First-principles data

Crystal & Space group & System & Method & Lattice thermal conductivity (κ$_l$) along [100] [W/mK] & LTC along the b-axis [W/mK] & κ$_L$,c [W/mK] \\
\hline
NiHfF$_6$ & R$\bar{3}$ & at 600 K & r2SCAN+U & 2.0 & 2.0 & 2.7 \\